Calculated properties

* amorphous oxide of In and Ga in the atomic ratio 3:1, O atom (bonded to 2 In and 1 Ga; 3.70 Å from the defect) at interstitial H (charge -1; as a hydroxyl; nearest metals Ga at 2.4 Å, In at 2.6 Å, In at 2.7 Å, In at 2.8 Å and In at 2.9 Å): r2SCAN meta-GGA (remark: such values missed their lab check; a learned potential made the glass; metals trap two of the electrons, and in HSE06 such forms are almost never as stable as charge +1; includes a lasting rearrangement of the glass) ¹⁷O quadrupole coupling constant (C_Q) 4.90 MHz, η (EFG) 0.13